Computed values

compound  space group  case  functional  remark  result  observed
AuRhGeS4  Imma, no. 74  -2.25% (100) biaxial strain  r2SCAN  doubtful: two programs disagree under PBEsol  total energy per atom referenced to zero strain 11.07 meV per atom  -
Sr4CrFeO6  C2/m, no. 12  under uniaxial strain of +1.6% in the [001] direction, other dimensions fixed  vdW-DF2  -  magnetic moment per atom 0.1 μB/atom  -
Al4PAsSb2  Cm  +3% uniaxial strain along [001], other dimensions held  r2SCAN  -  total energy per atom referenced to zero strain 8.690 meV per atom; axial stress under uniaxial loading (tensile positive) 3.599 GPa  -
VMoS2Se2  R3m, no. 160  -0.8% (0001) biaxial strain  r2SCAN+D3(BJ)  -  theoretical band gap Eg 0.0 eV  -
HfMnIr2Co2Ga2  P-4m2, no. 115  -  PET-OMat-S (machine-learned potential)  -  frequency of the lowest Γ-point optical mode (negative values denote imaginary frequencies) 91.65 cm-1  -
C2H6Cu  P21/c, no. 14  -  HSE06+D3(BJ)  -  V/N 7 Å³ per atom  -
Si4Ge3Sn  Pmm2  +3% biaxial strain in the (010) plane  B3LYP  -  theoretical band gap Eg 1.3 eV  -
Ti2WAl2  P4/mbm  -  r2SCAN  -  frequency of the lowest Γ-point optical mode (negative values denote imaginary frequencies) 73.93 cm-1  -
W6Cu7  R-3m, no. 166  -  r2SCAN  -  frequency of the lowest Γ-point optical mode (negative values denote imaginary frequencies) 87.57 cm-1  -
ordered In0.5Ga0.25Al0.25N  Amm2, no. 38  uniaxially strained by +0.5% along [100]  B3PW91  -  theoretical smallest direct gap 2.184 eV; median optical transition energy 8.087 eV  -
Fe2NiSi  P4/mmm, no. 123  -  LDA  -  E_f -0.4 eV per atom  -
Y2SSe2  C2/m, no. 12  -  evGW@r2SCAN  -  theoretical smallest direct gap 3.472 eV  -
MnRh3O8  R-3m, no. 166  -  rev-vdW-DF2  -  lattice parameter a 6.034 angstrom; length of lattice vector c 13.00 angstrom; density 5.973 g/cm3; mean nearest-neighbour (NN) spacing 1.948 angstrom  -
Li2MgBr4  Cmmm  -  PBEsol  -  theoretical band gap Eg 4.5 eV  -
AlSe  -  sheet, +2% biaxial strain in its plane  MACE-MPA-0 (machine-learned potential)  -  total energy per atom referenced to zero strain 5.815 meV per atom; mean normal membrane stress (tension positive) 1.461 N/m  -
BiVCl6  R-3, no. 148  -  r2SCAN+SOC  -  largest local spin magnetic moment μ_spin 1.855 Bohr magnetons; largest orbital moment magnitude on any atom 0.034 Bohr magnetons  -
Hf3Fe  Cmcm  -  LAK  -  DOS near EF (about ±0.2 eV) 1.035 states/eV per atom  -
Mn3PtPdNi7  Pmmm, no. 47  1.5 GPa  PBEsol+DMFT  -  highest long-lived on-site d-electron moment in the paramagnetic (PM) phase 3.561 Bohr magnetons; maximum short-time (τ = 0) d-shell moment 3.720 Bohr magnetons  -
VNi8  I4/mmm, no. 139  -  r2SCAN  -  E_f -0.1 eV per atom  -
Ag12Sn2BiP  I4/mmm, no. 139  -  PBEsol  -  E_f 0.0 eV per atom  -
Ca2PH  P4/nmm, no. 129  -  PET-OMat-S (machine-learned potential)  -  V/N 19 Å³ per atom  -
Zn3As2  R-3c, no. 167  -  WC  -  theoretical band gap Eg 0.0 eV  Zn3As2 (phase not stated): band gap = 0.9 eV
PdPtBi2O8  P2/m, no. 10  +1% (100) biaxial strain  rMS-RPBEl  -  DOS near EF (about ±0.4 eV) 0.349 states/eV per atom  -
BeMnTe2  I-42d  -  TASK  -  effective mass of electrons 0.81 mₑ  -